Calculated properties

We ran HSE06 on r2SCAN geometries on an H atom (neighbours Zn at 1.66 Å (which has 3 O), In at 1.95 Å (4 O); nearest O at 2.75 and 2.78 Å) at an O vacancy holding two H (charge 0; as two H on metals; the missing O was bonded to 3 In and 1 Zn; nearest metals In at 2.1 Å, In at 2.3 Å, Zn at 2.3 Å, In at 2.4 Å and Zn at 2.9 Å) in amorphous InGaZnO4 (remark: such values missed their lab check, which had only other elements; a learned potential made the glass; includes a lasting rearrangement of the glass) and found that its ²H QCC (C_Q) is 0.050 MHz and its asymmetry ηQ of the quadrupole coupling tensor is 0.64.